DFT results

crystal	space group	system	theory	remark	result
MgZnO2	P3m1	P3m1 order with 50% unlike pairs	GGA-PBE	-	a 3.297 angstrom; lattice constant c 15.60 angstrom; mass per unit volume 4.127 g cm⁻³; mean NN distance 1.994 angstrom
Sn2PtS4Se2	-	sheet, -0.8% biaxial strain in its plane	PET-MAD-S 1.6 (machine-learned potential)	-	softest optical mode frequency at q = 0 (negative if unstable) 54.27 cm-1
Al₃PAsSb	P3m1, trigonal	-	PBEsol+D3	-	hole effective mass (harmonic mean over directions) 0.249 m0; Voigt–Reuss–Hill shear modulus 36.52 GPa; Young's modulus (Voigt–Reuss–Hill average) 93.15 GPa; elastic stiffness coefficient c11 123.9 GPa; elastic stiffness coefficient c12 43.49 GPa
MnSnCl6	R3	-	DFT-LDA	-	formation enthalpy -1.21 eV/atom
InBP₂	R3m, rhombohedral	-	PET-OMat-S (machine-learned potential)	-	atomic volume 18.2 Å3/atom
H₂ZrTeO₆	R-3, rhombohedral	-	mBJ	-	calculated smallest valence-to-conduction band gap at the same k-point 4.419 eV
Zn₄MgO₅	R3m, rhombohedral	(10-10) in-plane biaxial strain of -1%	rigid-ion Morse (force field)	-	elastic strain energy 1.249 meV atom⁻¹; average in-plane stress (tensile positive) -1.709 GPa
Y2TaNbO8	Immm	-	r²SCAN	-	electron effective mass 1.08 m0
MoCr₆Ca₄O₁₆	Fmm2, orthorhombic	-	PBE+U	-	maximum site-projected spin moment 2.860 Bohr magnetons
TaScN₂	P6₃/mmc, hexagonal	+4.5% [0001]/[1-100] shear strain	PET-OMat-S (machine-learned potential)	-	elastic strain energy 13.14 meV atom⁻¹; shearing stress (τ) 8.441 GPa
PtPdSTe	Pmm2, orthorhombic	-	r²SCAN	doubtful: it includes the strain energy of another functional's geometry	formation enthalpy -0.35 eV/atom
Lu2AgTl	Fm-3m	at 3 GPa	GGA-PBEsol	-	softest optical mode frequency at q = 0 (negative if unstable) 72.77 cm-1
SnHf₃S₈	P-3m1, trigonal	(0001) in-plane biaxial strain of +3%	DFT-LDA	-	calculated smallest valence-to-conduction band gap at the same k-point 1.460 eV
GaAlSbBi	P3m1, trigonal	(0001) in-plane biaxial strain of +0.75%	GGA-PBE	-	a 4.494 angstrom; lattice constant c 7.334 angstrom; mass per unit volume 5.534 g cm⁻³; mean NN distance 2.734 angstrom; min. Bi–1NN distance 2.765 angstrom; longest Bi bond length in the first coordination shell 2.790 angstrom
Ge2Cd2SeTe3	Pmmm	-	GGA-PBEsol	doubtful	DOS near E_F (about ±0.2 eV) 0.196 states/eV per atom
Zn₂HgSeTe₂	P3m1, trigonal	-	Stillinger-Weber (force field)	without LO-TO splitting	maximum zone-center phonon frequency (no LO-TO splitting) 303 cm-1